Relaxed structures from a DFT study of these cases:
- a 2-atom Nb cluster on Cu(100)
- a single Nb adatom on Cu(100)
- a 3-atom Nb cluster on Cu(100)
- a 4-atom Nb cluster on Cu(100)
- a 5-atom Nb cluster on Cu(100)
- a 6-atom Nb cluster on Cu(100)

They can include metastable forms and reference structures, such as a clean host or a free molecule. Learned potentials proposed many of the starting structures, and made any amorphous part.

A slab (Cu80Nb5), relaxed in RPBE with the first 32 atoms held:
85
Lattice="10.3891 0 0 0 10.3891 0 0 0 26.409" pbc="T T F"
Cu 0 0 2.063
Cu 2.598 0 2.063
Cu 5.194 0 2.063
Cu 7.792 0 2.063
Cu 0 2.598 2.063
Cu 2.598 2.598 2.063
Cu 5.194 2.598 2.063
Cu 7.792 2.598 2.063
Cu 0 5.194 2.063
Cu 2.598 5.194 2.063
Cu 5.194 5.194 2.063
Cu 7.792 5.194 2.063
Cu 0 7.792 2.063
Cu 2.598 7.792 2.063
Cu 5.194 7.792 2.063
Cu 7.792 7.792 2.063
Cu 1.299 1.299 3.9
Cu 3.896 1.299 3.9
Cu 6.493 1.299 3.9
Cu 9.091 1.299 3.9
Cu 1.299 3.896 3.9
Cu 3.896 3.896 3.9
Cu 6.493 3.896 3.9
Cu 9.091 3.896 3.9
Cu 1.299 6.493 3.9
Cu 3.896 6.493 3.9
Cu 6.493 6.493 3.9
Cu 9.091 6.493 3.9
Cu 1.299 9.091 3.9
Cu 3.896 9.091 3.9
Cu 6.493 9.091 3.9
Cu 9.091 9.091 3.9
Cu 0.014 0.012 5.738
Cu 2.601 0.007 5.737
Cu 5.194 0.007 5.74
Cu 7.797 0.008 5.731
Cu 0.009 2.595 5.748
Cu 2.594 2.597 5.743
Cu 5.19 2.586 5.739
Cu 7.793 2.586 5.743
Cu 0.014 5.185 5.724
Cu 2.593 5.199 5.739
Cu 5.172 5.181 5.731
Cu 7.784 5.178 5.733
Cu 0.016 7.803 5.725
Cu 2.596 7.8 5.742
Cu 5.177 7.798 5.734
Cu 7.793 7.796 5.734
Cu 6.45 6.474 7.51
Cu 9.12 6.47 7.493
Cu 6.494 9.103 7.549
Cu 9.118 9.111 7.545
Cu 1.317 1.306 7.592
Cu 3.927 1.293 7.609
Cu 6.505 1.287 7.605
Cu 9.086 1.303 7.594
Cu 1.285 3.925 7.596
Cu 3.885 3.887 7.58
Cu 6.479 3.864 7.563
Cu 9.091 3.886 7.575
Cu 1.287 6.512 7.588
Cu 3.885 6.496 7.589
Cu 1.299 9.096 7.605
Cu 3.895 9.108 7.577
Cu 7.847 7.731 9.203
Cu 7.745 5.211 9.276
Cu 0.02 0.033 9.382
Cu 2.624 0.005 9.372
Cu 0.03 2.612 9.372
Cu 2.612 2.605 9.367
Cu 5.211 2.586 9.432
Cu 5.124 5.145 9.394
Cu 2.57 5.208 9.384
Cu 10.386 5.295 9.45
Cu 2.579 7.789 9.387
Cu 5.156 7.849 9.366
Cu 10.362 7.822 9.435
Cu 7.824 10.349 9.416
Cu 7.786 2.535 9.462
Cu 5.249 10.381 9.469
Nb 9.09 3.97 11.359
Nb 6.935 8.605 11.358
Nb 6.765 4.137 11.488
Nb 8.579 6.435 11.556
Nb 5.841 6.576 11.57

A slab (Cu80Nb5), relaxed in PBEsol with the first 32 atoms held:
85
Lattice="10.08 0 0 0 10.08 0 0 0 25.623" pbc="T T F"
Cu 0 0 2.002
Cu 2.52 0 2.002
Cu 5.04 0 2.002
Cu 7.56 0 2.002
Cu 0 2.52 2.002
Cu 2.52 2.52 2.002
Cu 5.04 2.52 2.002
Cu 7.56 2.52 2.002
Cu 0 5.04 2.002
Cu 2.52 5.04 2.002
Cu 5.04 5.04 2.002
Cu 7.56 5.04 2.002
Cu 0 7.56 2.002
Cu 2.52 7.56 2.002
Cu 5.04 7.56 2.002
Cu 7.56 7.56 2.002
Cu 1.26 1.26 3.783
Cu 3.78 1.26 3.783
Cu 6.3 1.26 3.783
Cu 8.82 1.26 3.783
Cu 1.26 3.78 3.783
Cu 3.78 3.78 3.783
Cu 6.3 3.78 3.783
Cu 8.82 3.78 3.783
Cu 1.26 6.3 3.783
Cu 3.78 6.3 3.783
Cu 6.3 6.3 3.783
Cu 8.82 6.3 3.783
Cu 1.26 8.82 3.783
Cu 3.78 8.82 3.783
Cu 6.3 8.82 3.783
Cu 8.82 8.82 3.783
Cu 0.013 0.009 5.569
Cu 2.522 0.007 5.565
Cu 5.04 0.006 5.568
Cu 7.566 0.006 5.562
Cu 0.01 2.519 5.577
Cu 2.518 2.52 5.572
Cu 5.036 2.51 5.568
Cu 7.563 2.511 5.573
Cu 0.013 5.03 5.556
Cu 2.515 5.045 5.57
Cu 5.02 5.027 5.561
Cu 7.553 5.024 5.568
Cu 0.013 7.571 5.558
Cu 2.517 7.569 5.572
Cu 5.023 7.566 5.565
Cu 7.56 7.562 5.568
Cu 6.286 3.745 7.341
Cu 6.252 6.281 7.293
Cu 8.851 6.278 7.279
Cu 6.297 8.836 7.327
Cu 8.846 8.839 7.327
Cu 6.309 1.247 7.375
Cu 1.283 1.263 7.367
Cu 3.808 1.255 7.381
Cu 8.823 1.263 7.364
Cu 1.253 3.808 7.372
Cu 3.769 3.77 7.353
Cu 8.826 3.768 7.358
Cu 1.251 6.321 7.364
Cu 3.762 6.304 7.363
Cu 1.259 8.828 7.383
Cu 3.773 8.841 7.351
Cu 7.6 7.501 8.934
Cu 7.515 5.05 9.004
Cu 0.018 0.034 9.119
Cu 2.547 0.005 9.104
Cu 0.045 2.526 9.095
Cu 2.543 2.528 9.097
Cu 4.966 4.993 9.11
Cu 2.497 5.053 9.118
Cu 2.496 7.559 9.121
Cu 4.992 7.622 9.081
Cu 7.597 10.05 9.136
Cu 5.089 0.001 9.191
Cu 7.557 2.45 9.172
Cu 5.053 2.506 9.154
Cu 0.01 5.136 9.168
Cu 10.049 7.595 9.164
Nb 8.846 3.819 11.028
Nb 6.739 8.403 11.029
Nb 6.536 3.989 11.148
Nb 8.361 6.245 11.219
Nb 5.657 6.388 11.225

A slab (Cu80Nb5), relaxed in RPBE with the first 32 atoms held:
85
Lattice="10.3891 0 0 0 10.3891 0 0 0 26.409" pbc="T T F"
Cu 0 0 2.063
Cu 2.598 0 2.063
Cu 5.194 0 2.063
Cu 7.792 0 2.063
Cu 0 2.598 2.063
Cu 2.598 2.598 2.063
Cu 5.194 2.598 2.063
Cu 7.792 2.598 2.063
Cu 0 5.194 2.063
Cu 2.598 5.194 2.063
Cu 5.194 5.194 2.063
Cu 7.792 5.194 2.063
Cu 0 7.792 2.063
Cu 2.598 7.792 2.063
Cu 5.194 7.792 2.063
Cu 7.792 7.792 2.063
Cu 1.299 1.299 3.9
Cu 3.896 1.299 3.9
Cu 6.493 1.299 3.9
Cu 9.091 1.299 3.9
Cu 1.299 3.896 3.9
Cu 3.896 3.896 3.9
Cu 6.493 3.896 3.9
Cu 9.091 3.896 3.9
Cu 1.299 6.493 3.9
Cu 3.896 6.493 3.9
Cu 6.493 6.493 3.9
Cu 9.091 6.493 3.9
Cu 1.299 9.091 3.9
Cu 3.896 9.091 3.9
Cu 6.493 9.091 3.9
Cu 9.091 9.091 3.9
Cu 2.591 0.007 5.743
Cu 10.387 0 5.738
Cu 0 2.598 5.734
Cu 2.598 2.6 5.738
Cu 5.195 2.598 5.732
Cu 7.792 2.595 5.738
Cu 0.003 5.195 5.738
Cu 2.601 5.198 5.747
Cu 5.202 5.2 5.729
Cu 7.798 5.188 5.743
Cu 0 7.792 5.731
Cu 2.602 7.799 5.729
Cu 5.195 7.792 5.738
Cu 7.787 7.785 5.729
Cu 5.188 10.384 5.729
Cu 7.789 10.386 5.747
Cu 1.287 1.311 7.578
Cu 3.888 1.308 7.577
Cu 6.476 1.298 7.561
Cu 9.091 1.299 7.577
Cu 1.298 3.895 7.578
Cu 3.914 3.897 7.562
Cu 6.501 3.887 7.577
Cu 9.103 3.884 7.579
Cu 1.299 6.511 7.561
Cu 3.917 6.515 7.564
Cu 6.51 6.477 7.588
Cu 9.099 6.486 7.576
Cu 1.29 9.098 7.576
Cu 3.88 9.107 7.588
Cu 6.472 9.069 7.564
Cu 9.09 9.073 7.561
Cu 2.647 5.245 9.313
Cu 7.742 10.34 9.313
Cu 2.569 0.029 9.377
Cu 5.176 0.006 9.362
Cu 0 2.597 9.37
Cu 2.671 2.632 9.425
Cu 5.195 2.597 9.38
Cu 7.718 2.563 9.424
Cu 5.214 5.189 9.363
Cu 7.82 5.167 9.377
Cu 0.035 5.268 9.424
Cu 0 7.792 9.38
Cu 2.591 7.811 9.363
Cu 5.195 7.792 9.359
Cu 7.798 7.773 9.362
Cu 10.355 10.315 9.424
Nb 8.937 1.145 11.408
Nb 1.451 4.049 11.408
Nb 1.128 1.47 11.461
Nb 9.262 3.725 11.462
Nb 10.387 2.594 13.394

A slab (Cu80Nb5), relaxed in PBEsol with the first 32 atoms held:
85
Lattice="10.08 0 0 0 10.08 0 0 0 25.623" pbc="T T F"
Cu 0 0 2.002
Cu 2.52 0 2.002
Cu 5.04 0 2.002
Cu 7.56 0 2.002
Cu 0 2.52 2.002
Cu 2.52 2.52 2.002
Cu 5.04 2.52 2.002
Cu 7.56 2.52 2.002
Cu 0 5.04 2.002
Cu 2.52 5.04 2.002
Cu 5.04 5.04 2.002
Cu 7.56 5.04 2.002
Cu 0 7.56 2.002
Cu 2.52 7.56 2.002
Cu 5.04 7.56 2.002
Cu 7.56 7.56 2.002
Cu 1.26 1.26 3.783
Cu 3.78 1.26 3.783
Cu 6.3 1.26 3.783
Cu 8.82 1.26 3.783
Cu 1.26 3.78 3.783
Cu 3.78 3.78 3.783
Cu 6.3 3.78 3.783
Cu 8.82 3.78 3.783
Cu 1.26 6.3 3.783
Cu 3.78 6.3 3.783
Cu 6.3 6.3 3.783
Cu 8.82 6.3 3.783
Cu 1.26 8.82 3.783
Cu 3.78 8.82 3.783
Cu 6.3 8.82 3.783
Cu 8.82 8.82 3.783
Cu 2.513 0.007 5.572
Cu 10.077 0.001 5.569
Cu 0 2.52 5.569
Cu 2.519 2.523 5.569
Cu 5.04 2.52 5.562
Cu 7.561 2.517 5.569
Cu 0.003 5.039 5.57
Cu 2.523 5.043 5.577
Cu 5.047 5.044 5.559
Cu 7.567 5.033 5.572
Cu 0 7.56 5.561
Cu 2.525 7.567 5.558
Cu 5.04 7.56 5.565
Cu 7.556 7.553 5.558
Cu 5.033 10.076 5.558
Cu 7.557 10.077 5.577
Cu 6.28 1.258 7.337
Cu 3.8 3.782 7.337
Cu 1.262 6.321 7.337
Cu 3.804 6.324 7.337
Cu 6.276 8.796 7.337
Cu 8.818 8.8 7.337
Cu 1.25 1.27 7.358
Cu 3.774 1.267 7.351
Cu 8.818 1.258 7.357
Cu 1.262 3.782 7.358
Cu 6.306 3.773 7.351
Cu 8.83 3.77 7.358
Cu 6.315 6.285 7.362
Cu 8.827 6.294 7.351
Cu 1.253 8.826 7.351
Cu 3.765 8.835 7.362
Cu 2.577 5.097 9.034
Cu 7.503 10.023 9.033
Cu 2.497 0.023 9.105
Cu 5.02 0.005 9.093
Cu 0 2.52 9.101
Cu 5.04 2.52 9.113
Cu 7.484 2.489 9.14
Cu 2.596 2.551 9.14
Cu 5.061 5.035 9.093
Cu 7.583 5.017 9.105
Cu 0.031 5.116 9.14
Cu 7.565 7.54 9.093
Cu 0 7.56 9.113
Cu 2.515 7.581 9.093
Cu 5.04 7.56 9.088
Cu 10.05 10.004 9.14
Nb 8.639 1.078 11.063
Nb 1.127 1.392 11.128
Nb 8.953 3.647 11.129
Nb 1.439 3.959 11.063
Nb 10.076 2.516 12.995

A slab (Cu80Nb6), relaxed in r2SCAN+rVV10 with the first 32 atoms held:
86
Lattice="10.0709 0 0 0 10.0709 0 0 0 25.6" pbc="T T F"
Cu 0 0 2
Cu 2.518 0 2
Cu 5.035 0 2
Cu 7.553 0 2
Cu 0 2.518 2
Cu 2.518 2.518 2
Cu 5.035 2.518 2
Cu 7.553 2.518 2
Cu 0 5.035 2
Cu 2.518 5.035 2
Cu 5.035 5.035 2
Cu 7.553 5.035 2
Cu 0 7.553 2
Cu 2.518 7.553 2
Cu 5.035 7.553 2
Cu 7.553 7.553 2
Cu 1.259 1.259 3.78
Cu 3.777 1.259 3.78
Cu 6.294 1.259 3.78
Cu 8.812 1.259 3.78
Cu 1.259 3.777 3.78
Cu 3.777 3.777 3.78
Cu 6.294 3.777 3.78
Cu 8.812 3.777 3.78
Cu 1.259 6.294 3.78
Cu 3.777 6.294 3.78
Cu 6.294 6.294 3.78
Cu 8.812 6.294 3.78
Cu 1.259 8.812 3.78
Cu 3.777 8.812 3.78
Cu 6.294 8.812 3.78
Cu 8.812 8.812 3.78
Cu 0.001 0.01 5.564
Cu 2.52 0.003 5.563
Cu 7.557 0.008 5.551
Cu 2.522 2.517 5.576
Cu 5.05 2.508 5.568
Cu 7.559 2.521 5.567
Cu 10.065 2.521 5.562
Cu 2.514 5.036 5.576
Cu 5.042 5.033 5.562
Cu 7.548 5.033 5.567
Cu 10.057 5.045 5.568
Cu 5.035 7.543 5.564
Cu 7.549 7.545 5.551
Cu 2.515 7.551 5.563
Cu 10.06 7.562 5.567
Cu 5.046 10.062 5.567
Cu 3.796 1.237 7.346
Cu 6.326 1.249 7.343
Cu 1.256 1.264 7.349
Cu 1.229 3.78 7.328
Cu 3.806 3.774 7.328
Cu 1.24 6.316 7.346
Cu 3.78 6.289 7.349
Cu 8.781 6.304 7.343
Cu 1.261 8.827 7.337
Cu 3.775 8.797 7.337
Cu 6.308 8.773 7.326
Cu 8.799 8.852 7.325
Cu 8.837 1.283 7.375
Cu 6.294 3.772 7.369
Cu 8.812 3.782 7.368
Cu 6.269 6.271 7.375
Cu 2.546 2.541 9.035
Cu 2.489 5.013 9.034
Cu 10.005 7.652 9.033
Cu 5.102 9.973 9.034
Cu 5.125 2.47 9.129
Cu 7.59 2.522 9.121
Cu 7.516 5.032 9.121
Cu 9.981 5.083 9.128
Cu 2.561 7.594 9.124
Cu 7.534 7.558 9.091
Cu 2.475 10.03 9.123
Cu 7.573 10.067 9.091
Cu 0.003 0.047 9.168
Cu 0.014 2.552 9.204
Cu 5.022 5.001 9.203
Cu 5.032 7.507 9.169
Nb 3.875 0.999 11.014
Nb 1.159 6.554 11.014
Nb 1.628 1.546 11.222
Nb 3.805 3.479 11.23
Nb 1.23 4.077 11.23
Nb 3.408 6.006 11.223

A slab (Cu80Nb6, net moment 0.1 μB), relaxed in r2SCAN+rVV10 with the first 32 atoms held:
86
Lattice="10.0709 0 0 0 10.0709 0 0 0 25.6" pbc="T T F"
Cu 0 0 2
Cu 2.518 0 2
Cu 5.035 0 2
Cu 7.553 0 2
Cu 0 2.518 2
Cu 2.518 2.518 2
Cu 5.035 2.518 2
Cu 7.553 2.518 2
Cu 0 5.035 2
Cu 2.518 5.035 2
Cu 5.035 5.035 2
Cu 7.553 5.035 2
Cu 0 7.553 2
Cu 2.518 7.553 2
Cu 5.035 7.553 2
Cu 7.553 7.553 2
Cu 1.259 1.259 3.78
Cu 3.777 1.259 3.78
Cu 6.294 1.259 3.78
Cu 8.812 1.259 3.78
Cu 1.259 3.777 3.78
Cu 3.777 3.777 3.78
Cu 6.294 3.777 3.78
Cu 8.812 3.777 3.78
Cu 1.259 6.294 3.78
Cu 3.777 6.294 3.78
Cu 6.294 6.294 3.78
Cu 8.812 6.294 3.78
Cu 1.259 8.812 3.78
Cu 3.777 8.812 3.78
Cu 6.294 8.812 3.78
Cu 8.812 8.812 3.78
Cu 0.002 0.007 5.568
Cu 0.007 2.526 5.558
Cu 2.515 2.517 5.564
Cu 5.042 2.513 5.569
Cu 7.566 2.522 5.567
Cu 2.506 5.035 5.56
Cu 5.032 5.037 5.558
Cu 7.558 5.045 5.553
Cu 10.069 5.043 5.561
Cu 5.03 7.548 5.566
Cu 2.507 7.552 5.577
Cu 7.549 7.555 5.572
Cu 10.066 7.553 5.563
Cu 2.512 10.061 5.56
Cu 5.041 10.061 5.564
Cu 7.565 10.067 5.566
Cu 3.773 1.225 7.314
Cu 6.331 1.242 7.326
Cu 3.77 3.776 7.326
Cu 6.313 3.801 7.322
Cu 8.83 3.806 7.337
Cu 3.764 6.279 7.337
Cu 1.267 1.266 7.354
Cu 8.835 1.28 7.357
Cu 1.262 3.78 7.365
Cu 1.228 6.283 7.358
Cu 6.282 6.286 7.352
Cu 8.787 6.3 7.37
Cu 1.248 8.826 7.354
Cu 3.777 8.805 7.362
Cu 6.281 8.803 7.354
Cu 8.816 8.817 7.351
Cu 5.051 2.482 8.978
Cu 0.01 0.011 9.13
Cu 7.62 0.008 9.1
Cu 0.041 2.519 9.12
Cu 2.542 2.53 9.104
Cu 7.635 2.627 9.091
Cu 2.504 5.042 9.114
Cu 4.998 5.009 9.124
Cu 10.044 5.038 9.106
Cu 4.999 7.449 9.149
Cu 2.47 7.533 9.055
Cu 7.533 7.565 9.105
Cu 10.047 7.562 9.105
Cu 5.056 10.058 9.125
Cu 2.47 0.032 9.155
Cu 7.514 5.077 9.182
Nb 3.932 1.342 11.147
Nb 5.928 3.512 11.065
Nb 3.64 8.723 11.106
Nb 6.179 8.838 11.13
Nb 6.833 1.432 11.199
Nb 5.019 0.052 12.92

A slab (Cu80Nb6), relaxed in RPBE with the first 32 atoms held:
86
Lattice="10.3891 0 0 0 10.3891 0 0 0 26.409" pbc="T T F"
Cu 0 0 2.063
Cu 2.598 0 2.063
Cu 5.194 0 2.063
Cu 7.792 0 2.063
Cu 0 2.598 2.063
Cu 2.598 2.598 2.063
Cu 5.194 2.598 2.063
Cu 7.792 2.598 2.063
Cu 0 5.194 2.063
Cu 2.598 5.194 2.063
Cu 5.194 5.194 2.063
Cu 7.792 5.194 2.063
Cu 0 7.792 2.063
Cu 2.598 7.792 2.063
Cu 5.194 7.792 2.063
Cu 7.792 7.792 2.063
Cu 1.299 1.299 3.9
Cu 3.896 1.299 3.9
Cu 6.493 1.299 3.9
Cu 9.091 1.299 3.9
Cu 1.299 3.896 3.9
Cu 3.896 3.896 3.9
Cu 6.493 3.896 3.9
Cu 9.091 3.896 3.9
Cu 1.299 6.493 3.9
Cu 3.896 6.493 3.9
Cu 6.493 6.493 3.9
Cu 9.091 6.493 3.9
Cu 1.299 9.091 3.9
Cu 3.896 9.091 3.9
Cu 6.493 9.091 3.9
Cu 9.091 9.091 3.9
Cu 0.001 0.007 5.736
Cu 2.6 -0.001 5.734
Cu 7.797 0.005 5.725
Cu 2.602 2.596 5.745
Cu 5.21 2.589 5.738
Cu 7.797 2.601 5.739
Cu 10.382 2.599 5.732
Cu 2.593 5.196 5.746
Cu 5.202 5.193 5.733
Cu 7.787 5.192 5.74
Cu 10.374 5.204 5.739
Cu 2.595 7.792 5.735
Cu 5.194 7.784 5.736
Cu 7.788 7.786 5.725
Cu 10.38 7.801 5.739
Cu 5.205 10.38 5.739
Cu 1.269 3.897 7.548
Cu 3.925 3.894 7.548
Cu 1.298 1.301 7.568
Cu 3.914 1.277 7.564
Cu 6.521 1.292 7.565
Cu 9.12 1.323 7.598
Cu 6.486 3.892 7.596
Cu 9.097 3.901 7.596
Cu 1.28 6.515 7.567
Cu 3.897 6.49 7.571
Cu 6.463 6.47 7.601
Cu 9.065 6.502 7.569
Cu 1.307 9.103 7.572
Cu 3.889 9.075 7.572
Cu 6.501 9.053 7.554
Cu 9.087 9.127 7.556
Cu 2.626 2.619 9.299
Cu 2.567 5.169 9.3
Cu 7.775 7.797 9.35
Cu 10.334 7.885 9.318
Cu 5.257 10.3 9.309
Cu 7.812 10.385 9.348
Cu 0.009 0.055 9.444
Cu 5.284 2.552 9.413
Cu 7.832 2.601 9.379
Cu 7.751 5.192 9.38
Cu 10.298 5.239 9.414
Cu 5.186 7.739 9.446
Cu 2.642 7.823 9.421
Cu 2.555 10.351 9.414
Cu 0.023 2.629 9.492
Cu 5.17 5.162 9.494
Nb 3.98 1.074 11.319
Nb 1.215 6.702 11.323
Nb 1.725 1.627 11.544
Nb 3.89 3.59 11.525
Nb 1.302 4.185 11.523
Nb 3.467 6.145 11.551

A slab (Cu80Nb6), relaxed in PBEsol with the first 32 atoms held:
86
Lattice="10.08 0 0 0 10.08 0 0 0 25.623" pbc="T T F"
Cu 0 0 2.002
Cu 2.52 0 2.002
Cu 5.04 0 2.002
Cu 7.56 0 2.002
Cu 0 2.52 2.002
Cu 2.52 2.52 2.002
Cu 5.04 2.52 2.002
Cu 7.56 2.52 2.002
Cu 0 5.04 2.002
Cu 2.52 5.04 2.002
Cu 5.04 5.04 2.002
Cu 7.56 5.04 2.002
Cu 0 7.56 2.002
Cu 2.52 7.56 2.002
Cu 5.04 7.56 2.002
Cu 7.56 7.56 2.002
Cu 1.26 1.26 3.783
Cu 3.78 1.26 3.783
Cu 6.3 1.26 3.783
Cu 8.82 1.26 3.783
Cu 1.26 3.78 3.783
Cu 3.78 3.78 3.783
Cu 6.3 3.78 3.783
Cu 8.82 3.78 3.783
Cu 1.26 6.3 3.783
Cu 3.78 6.3 3.783
Cu 6.3 6.3 3.783
Cu 8.82 6.3 3.783
Cu 1.26 8.82 3.783
Cu 3.78 8.82 3.783
Cu 6.3 8.82 3.783
Cu 8.82 8.82 3.783
Cu 0.001 0.01 5.566
Cu 2.522 0.002 5.566
Cu 7.564 0.007 5.554
Cu 2.524 2.519 5.578
Cu 5.054 2.51 5.57
Cu 7.565 2.523 5.569
Cu 10.074 2.523 5.563
Cu 2.516 5.041 5.579
Cu 5.046 5.037 5.564
Cu 7.555 5.037 5.569
Cu 10.066 5.05 5.569
Cu 2.518 7.558 5.566
Cu 5.039 7.55 5.566
Cu 7.556 7.553 5.554
Cu 10.07 7.569 5.568
Cu 5.05 10.071 5.568
Cu 3.8 1.236 7.347
Cu 6.33 1.249 7.344
Cu 1.229 3.783 7.33
Cu 3.811 3.777 7.33
Cu 1.24 6.324 7.347
Cu 8.79 6.311 7.344
Cu 1.262 8.835 7.342
Cu 3.778 8.805 7.343
Cu 6.311 8.78 7.329
Cu 8.809 8.86 7.329
Cu 1.256 1.264 7.351
Cu 8.846 1.284 7.376
Cu 6.299 3.775 7.369
Cu 8.821 3.785 7.369
Cu 3.784 6.296 7.351
Cu 6.274 6.276 7.376
Cu 2.549 2.541 9.03
Cu 2.491 5.02 9.03
Cu 10.014 7.661 9.041
Cu 5.106 9.98 9.041
Cu 5.134 2.47 9.131
Cu 7.598 2.524 9.115
Cu 7.522 5.036 9.115
Cu 9.986 5.09 9.131
Cu 2.562 7.6 9.13
Cu 7.54 7.564 9.088
Cu 2.478 10.04 9.13
Cu 7.58 10.076 9.088
Cu 0.004 0.051 9.172
Cu 0.012 2.555 9.208
Cu 5.029 5.005 9.208
Cu 5.037 7.509 9.172
Nb 3.878 1.014 11
Nb 1.161 6.545 10.999
Nb 1.633 1.562 11.204
Nb 3.798 3.483 11.2
Nb 1.242 4.078 11.2
Nb 3.407 5.999 11.204

A slab (Cu80Nb6), relaxed in RPBE with the first 32 atoms held:
86
Lattice="10.3891 0 0 0 10.3891 0 0 0 26.409" pbc="T T F"
Cu 0 0 2.063
Cu 2.598 0 2.063
Cu 5.194 0 2.063
Cu 7.792 0 2.063
Cu 0 2.598 2.063
Cu 2.598 2.598 2.063
Cu 5.194 2.598 2.063
Cu 7.792 2.598 2.063
Cu 0 5.194 2.063
Cu 2.598 5.194 2.063
Cu 5.194 5.194 2.063
Cu 7.792 5.194 2.063
Cu 0 7.792 2.063
Cu 2.598 7.792 2.063
Cu 5.194 7.792 2.063
Cu 7.792 7.792 2.063
Cu 1.299 1.299 3.9
Cu 3.896 1.299 3.9
Cu 6.493 1.299 3.9
Cu 9.091 1.299 3.9
Cu 1.299 3.896 3.9
Cu 3.896 3.896 3.9
Cu 6.493 3.896 3.9
Cu 9.091 3.896 3.9
Cu 1.299 6.493 3.9
Cu 3.896 6.493 3.9
Cu 6.493 6.493 3.9
Cu 9.091 6.493 3.9
Cu 1.299 9.091 3.9
Cu 3.896 9.091 3.9
Cu 6.493 9.091 3.9
Cu 9.091 9.091 3.9
Cu 0.003 0.005 5.741
Cu 0.007 2.606 5.729
Cu 2.594 2.595 5.735
Cu 5.198 2.593 5.737
Cu 7.805 2.603 5.735
Cu -0.001 5.204 5.739
Cu 2.587 5.197 5.734
Cu 5.19 5.2 5.732
Cu 7.798 5.208 5.726
Cu 5.188 7.785 5.742
Cu 7.787 7.793 5.746
Cu 10.387 7.791 5.738
Cu 2.59 10.376 5.734
Cu 5.198 10.375 5.734
Cu 7.804 10.384 5.734
Cu 2.589 7.789 5.754
Cu 3.894 1.258 7.535
Cu 6.528 1.282 7.539
Cu 3.889 3.894 7.546
Cu 6.512 3.922 7.537
Cu 1.31 1.302 7.579
Cu 9.104 1.325 7.579
Cu 1.303 3.895 7.588
Cu 9.104 3.925 7.562
Cu 1.277 6.486 7.594
Cu 3.888 6.478 7.581
Cu 6.476 6.487 7.586
Cu 9.061 6.5 7.602
Cu 1.297 9.102 7.589
Cu 3.898 9.081 7.596
Cu 6.476 9.083 7.579
Cu 9.09 9.096 7.574
Cu 5.212 2.564 9.237
Cu 7.855 0.01 9.375
Cu 10.387 0.017 9.379
Cu 0.04 2.6 9.38
Cu 2.63 2.597 9.379
Cu 7.869 2.718 9.377
Cu 2.583 5.179 9.381
Cu 5.162 5.151 9.408
Cu 10.362 5.198 9.37
Cu 2.563 7.776 9.361
Cu 7.764 7.811 9.386
Cu 10.367 7.803 9.369
Cu 5.219 10.385 9.398
Cu 2.549 0.035 9.454
Cu 7.742 5.234 9.462
Cu 5.162 7.686 9.46
Nb 6.115 3.565 11.381
Nb 3.826 9.085 11.445
Nb 4.129 1.384 11.463
Nb 7.033 1.47 11.514
Nb 6.346 9.18 11.452
Nb 5.213 0.109 13.293

A slab (Cu80Nb6), relaxed in PBEsol with the first 32 atoms held:
86
Lattice="10.08 0 0 0 10.08 0 0 0 25.623" pbc="T T F"
Cu 0 0 2.002
Cu 2.52 0 2.002
Cu 5.04 0 2.002
Cu 7.56 0 2.002
Cu 0 2.52 2.002
Cu 2.52 2.52 2.002
Cu 5.04 2.52 2.002
Cu 7.56 2.52 2.002
Cu 0 5.04 2.002
Cu 2.52 5.04 2.002
Cu 5.04 5.04 2.002
Cu 7.56 5.04 2.002
Cu 0 7.56 2.002
Cu 2.52 7.56 2.002
Cu 5.04 7.56 2.002
Cu 7.56 7.56 2.002
Cu 1.26 1.26 3.783
Cu 3.78 1.26 3.783
Cu 6.3 1.26 3.783
Cu 8.82 1.26 3.783
Cu 1.26 3.78 3.783
Cu 3.78 3.78 3.783
Cu 6.3 3.78 3.783
Cu 8.82 3.78 3.783
Cu 1.26 6.3 3.783
Cu 3.78 6.3 3.783
Cu 6.3 6.3 3.783
Cu 8.82 6.3 3.783
Cu 1.26 8.82 3.783
Cu 3.78 8.82 3.783
Cu 6.3 8.82 3.783
Cu 8.82 8.82 3.783
Cu 0.003 0.006 5.571
Cu 0.008 2.528 5.561
Cu 2.518 2.519 5.566
Cu 5.045 2.515 5.571
Cu 7.573 2.523 5.568
Cu 2.509 5.041 5.563
Cu 5.036 5.043 5.562
Cu 7.564 5.05 5.556
Cu 10.078 5.047 5.566
Cu 2.51 7.559 5.58
Cu 5.034 7.555 5.57
Cu 7.555 7.561 5.575
Cu 10.076 7.56 5.566
Cu 2.515 10.07 5.564
Cu 5.045 10.068 5.567
Cu 7.572 10.075 5.567
Cu 3.775 1.224 7.316
Cu 6.338 1.241 7.324
Cu 3.771 3.781 7.327
Cu 6.319 3.804 7.321
Cu 8.836 3.808 7.34
Cu 3.767 6.288 7.345
Cu 1.271 1.268 7.358
Cu 8.842 1.281 7.357
Cu 1.263 3.783 7.367
Cu 1.232 6.291 7.361
Cu 6.286 6.292 7.357
Cu 8.793 6.303 7.372
Cu 1.253 8.834 7.36
Cu 3.78 8.812 7.37
Cu 6.286 8.809 7.358
Cu 8.822 8.824 7.351
Cu 5.056 2.483 8.97
Cu 0.008 0.011 9.123
Cu 7.629 0.005 9.103
Cu 0.04 2.522 9.115
Cu 2.547 2.537 9.111
Cu 7.64 2.626 9.097
Cu 2.504 5.047 9.114
Cu 5 5.009 9.125
Cu 10.052 5.043 9.103
Cu 2.472 7.543 9.07
Cu 7.541 7.567 9.11
Cu 10.055 7.568 9.101
Cu 5.064 10.07 9.127
Cu 2.473 0.038 9.167
Cu 7.516 5.075 9.183
Cu 5.005 7.454 9.165
Nb 5.928 3.505 11.043
Nb 3.954 1.35 11.129
Nb 3.661 8.751 11.09
Nb 6.198 8.85 11.106
Nb 6.824 1.422 11.187
Nb 5.039 0.051 12.888
